Computed values

r²SCAN gives ThCuPO in P4/nmm a modulus of rigidity (G) of 80.5 GPa, an elastic modulus of 204 GPa, a Poisson's ratio ν of 0.27, a ρ of 9.04 g/cc, a bulk modulus of 144 GPa and a universal anisotropy factor A_U of 0.24.